Simulation summary

[HSE06+D3(BJ)] InGa₇Te₃Se₅ (No. 156), aluminum substituting for gallium (site 3 of 7), 1/21 substitution: ΔE_sub = -0.02 eV
[PBEsol] TiTa₂NbC₄ (No. 123), (1 1 0) face, film 6.6 angstroms in thickness: E_vac − EF = 3.54 eV
[r2SCAN] Y₈P₄Se₃ (No. 12), neutral yttrium vacancy (next to 3 P and 2 Se), supercell size: 30 atoms: mean outward relaxation of the nearest neighbours around the defect = 0.015 angstrom, max. displacement of host atoms = 0.083 angstrom
[PET-MAD-S 1.6 (machine-learned potential)] HfZrCN (P3m1), neutral Hf vacancy (next to 3 C and 3 N), 32-atom cell, from the pure elements: E_form = 6.44 eV
[r²SCAN+D3(BJ)-ATM] titanium orthosilicate (No. 113), (1 0 0) face, film 8.7 angstroms in thickness: electron affinity = 5.47 eV
[AM05] Pb₄SnSe₅ (No. 71), (1 0 0) face, film 8.6 angstroms in thickness: VBM depth below vacuum = 4.41 eV
[r2SCAN] CsCl-type TiRu, hafnium substituting for ruthenium, 1/16 substitution: N(E) within ~0.4 eV of EF = 0.442 states/eV per atom
[r2SCAN] LaNi₄Si₂ (No. 140), (1 0 1) face, film 7.7 angstroms in thickness: mean NN distance = 2.380 angstrom, slab thickness d between the centres of the outermost atoms = 6.939 angstrom, shortest interatomic distance = 2.300 angstrom
[HSE06] Rb₄SbAsSn₂H₂ (No. 6): mixing enthalpy with respect to P21/m Rb₂SbSnH and P21/m Rb₂AsSnH = 5.783 meV atom⁻¹
[RPA@r²SCAN] Ca2Pb2Te3S (I4/mmm): heat of formation = -1.21 eV per atom
[r²SCAN-L] Ta2BP (P63/mmc), neutral P interstitial, 32-atom cell: N(E) within ~0.4 eV of EF = 0.295 states/eV per atom
[HSE06] Cr3Si-type V₃Pt, niobium substituting for vanadium, 1/24 substitution (remark: doubtful: it includes the strain energy of another functional's geometry): ΔE_sub = 0.30 eV